r²SCAN and r²SCAN+rVV10 predicts that orthorhombic Ca₄AsNTe (Cmcm) has a frequency of the highest polar LO mode of 486 cm⁻¹.